Computed values

| crystal | case | theory | remark | core-level C 1s binding-energy shift (relative to C bonded to H, 2 C and Ru in gaseous Ru(EtCp)(dmpd), C-C 1.43 Å, C-Ru 2.22 Å) [eV] |
|---|---|---|---|---|
| hydroxylated α-cristobalite SiO2(101) (single silanols, 4.9 OH/nm²) | C atom (in C7H11Ru; bonded to H, 2 C and Ru) of the adsorbed product of the step O-H* + Ru(EtCp)(dmpd) → O-Ru(dmpd)* + EtCpH (dmpd = 2,4-dimethylpentadienyl), adsorbate coverage of 0.61 per nm² | PBEsol ΔSCF on r²SCAN+rVV10 geometries | not checked against measurements; the product may have lower forms | 0.72 |